PBEsol predicts that diamond-cubic germanium has a bulk elastic modulus of 68 GPa. Measurements on it find a bulk modulus of 75 GPa (diamond, 300 K).
PBE predicts that rhombohedral Fe5 Ni1 O8 (R-3m) (biaxially strained by +0.5% in the (0001) plane) (remark: not the ground state) has a strain perpendicular to the (0001) plane of -0.151 %.
PBEsol gives orthorhombic Cu1 Ni1 (Pmmn) a lattice parameter a of 2.481 Å, a b-axis length of 4.077 Å, a lattice constant c of 4.303 Å, a mass density of 9.328 g/cm³, an average nearest-neighbor distance ⟨d_NN⟩ of 2.458 Å and a shortest Ni nearest-neighbour distance of 2.458 Å.
rev-vdW-DF2 predicts that monoclinic Pt1 Se2 Te2 W1 (P2/m) (remark: doubtful: the average over energy may be far from the value at the Fermi level itself, and can even change the other way) has a density of states N(E) averaged over approximately E_F ± 0.2 eV of 0.601 states/eV per atom.
PET-OMAD-S (machine-learned potential) predicts that trigonal C3 Ge9 Sn4 (P3m1) has a volume of 21 A^3/atom.
PBEsol predicts that orthorhombic Ge1 Si5 (Pmma) (-0.8% axial strain in the [010] direction) has a directional harmonic mean hole mass ⟨1/m_h*⟩⁻¹ of 0.199 m_0, an E_strained − E_unstrained of 0.650 meV atom⁻¹ and a σ (uniaxial, tension positive) of -1.245 GPa.
PBE predicts that trigonal ordered Sn0.25Si0.25Ge0.5 (P3m1) (-1.5% axial strain in the [11-20] direction) has a density of states N(E) averaged over approximately E_F ± 0.2 eV of 0.050 states/eV per atom.
PBE predicts that rhombohedral B6 Ga1 P7 (R3m) (remark: doubtful: it includes the strain energy of another functional's geometry) has a formation energy of -0.3 eV per atom.